Computed values

compound & space group & case & method & remark & result \\
\hline
Ti4Ag & I4/mmm & - & PBEsol & - & volume per atom 17 Å³ per atom \\
In4GaAs5 & R3m & - & r²SCAN & - & volume per atom 27 Å³ per atom \\
ScPdAg & I4mm & - & PET-OMat-S (machine-learned potential) & - & heat of formation -0.6 eV atom⁻¹ \\
FeB-type TiSi & - & +1.6% equibiaxial strain in (100) & PBEsol+DMFT & - & max. long-lived d moment (PM state) 0.000 Bohr magnetons; largest instantaneous d-electron local moment 1.638 Bohr magnetons; quasiparticle mass renormalization 1.140 \\
Ba3In2P4 & C2/c & - & HLE17 & - & calculated band gap E_g 1.7 eV \\
Ga7P4Sb3 & R3m & - & PBEsol & without LO-TO splitting & highest-frequency Γ mode without LO–TO splitting 357 cm⁻¹ \\
Na3LiSe2 & P-4m2 & - & HSE06 & - & volume per atom 24 Å³ per atom \\
VHfS3Se & P3m1 & - & r2SCAN+rVV10 & without LO-TO splitting & highest-frequency Γ mode without LO–TO splitting 348 cm⁻¹ \\
Zr4AgGa & I422 & uniaxial strain ε = -1.6% along [100] & MACE-MPA-0 (machine-learned potential) & - & volume per atom 21 Å³ per atom \\
Lu2SbO2 & I4/mmm & - & HSE06 & - & density of electronic states g(E) within roughly 0.2 eV on either side of the Fermi level 0.099 states/eV per atom \\
InGa2Bi3 & I-4m2 & keeping the InGa2Sb3 lattice & PBEsol & - & density of electronic states g(E) within roughly 0.2 eV on either side of the Fermi level 0.084 states/eV per atom \\
CoRu3 & P4/mmm & - & HSE06 & - & density of electronic states g(E) within roughly 0.4 eV on either side of the Fermi level 0.840 states/eV per atom \\
Cs3AgTe & P6_3/m & uniaxial strain ε = -0.5% along [0001] & SevenNet-0 (machine-learned potential) & without LO-TO splitting & highest-frequency Γ mode without LO–TO splitting 185 cm⁻¹ \\
Zr3WIn2C2 & P3m1 & - & optB86b-vdW & - & heat of formation -0.6 eV atom⁻¹ \\
Ge5Si & P-3m1 & - & PET-OMAD-S (machine-learned potential) & - & volume per atom 22 Å³ per atom \\
Ac4AsPH4Br2 & C2/m & - & r²SCAN & - & ρ 7.131 g/cm³; mean NN distance 2.727 Å; a-axis lattice constant 18.58 Å; unit cell dimension b 4.314 Å; c 7.474 Å; conventional unit cell angle β 113.7 deg \\